First-principles data

r2SCAN+rVV10 predicts that C6H4Cu2N2S2 (#40) (remark: elastically unstable) has an elastic constant (C11) of 49.0 GPa, an elastic constant (C12) of 28.6 GPa, an elastic constant (C13) of 28.7 GPa, an elastic constant (C22) of 44.5 GPa, an elastic constant (C23) of 39.0 GPa and an elastic constant (C33) of 196 GPa.
r2SCAN+rVV10 gives Al4SnSe7 (#31) an electron density of states mass of 2.2 m_e, an effective density of conduction states at 300 K of 8.1e+19 per cm³, a distance to the next conduction band of 0.00 eV, a hole mass of 2.5 m_e, a hole density of states mass of 4.8 m_e and an effective density of valence states at 300 K of 2.7e+20 per cm³.
r2SCAN meta-GGA predicts that Y6GeP2Se3 (#12) has an absorption of a small sphere in water (400 to 700 nm) of 13 μm²/μm³ and an absorption of a small sphere in water (700 to 1350 nm) of 15 μm²/μm³.
r2SCAN meta-GGA predicts that TiRhPdIn (I-4m2) has an energy of formation of -0.68 eV per atom.
r2SCAN meta-GGA predicts that EuBiW2O9 (#62) has a mean electron mass of 44.00 electron masses.
r2SCAN+rVV10 gives Tl3AmS3 (#11) a states at Fermi level with spin-orbit coupling of 0.43 per eV per atom.
r2SCAN meta-GGA gives Ba2Ag2CuZnF14 (#15) an electron mass (along b) of 41 m_e and an electron mass (at 3° from the normal to the bc plane) of 45 m_e.
r2SCAN meta-GGA gives Ni4TiS4 (#121) a volume of 15.5 Å³ per atom.
r2SCAN meta-GGA gives Ca2Zn2Sn3 (#63) a mean Bader charge (Ca) of 1.37 e, a mean Bader charge (Zn) of -0.09 e and a mean Bader charge (Sn) of -0.85 e.
r2SCAN meta-GGA predicts that Pt2Cu2ZnGa2 (#12) has a resistivity times mean free path along worst axis of 22.1 ×10⁻¹⁶ Ω m².
r2SCAN+rVV10 gives C22H18CuLu2N2O18 (P-1) a shear modulus of 10.7 GPa, a Young's modulus of 27.6 GPa, a Poisson ratio of 0.29, a density of 2.70 g/cm³, a hydrostatic bulk modulus of 20.0 GPa and a universal anisotropy index of 2.9.
r2SCAN meta-GGA predicts that Dy4CrGa12 (#229) (remark: 4f moments left out) has a log moment slope with log volume of 1.12 and a hydrostatic bulk modulus of 80.1 GPa.
r2SCAN meta-GGA predicts that Ca4CuIn12 (#229) has a computed band gap of 0.00 eV.
HSE06 hybrid DFT gives YCrTiO6 (#9) a computed least direct gap of 2.35 eV.
r2SCAN meta-GGA gives LiEuBO3 (#12) a volume of 10.9 Å³ per atom.
r2SCAN meta-GGA gives SrRh2InSn (P4/nmm) a states at the Fermi level of 0.45 per eV per atom.